GeRb (space group #189) by TASK → computed band-gap energy 1.9 eV